Calculated properties

ωB97X-D3(BJ) predicts that gaseous WCl5(OSiMe3)⁻ (doublet, anion of: pentachloro(trimethylsiloxo)tungsten) has a net atomic charge of tungsten in the Hirshfeld scheme of 0.51 e, a Hirshfeld q_min(Cl) of -0.28 e, a Hirshfeld charge of the most positive chlorine atom of -0.24 e, a Hirshfeld group charge on the trimethylsiloxy ligand of -0.20 e, a Hirshfeld spin population ρ_spin(W) of 0.77 and a lowest Hirshfeld spin population (Nα − Nβ) on one Cl atom of -0.01.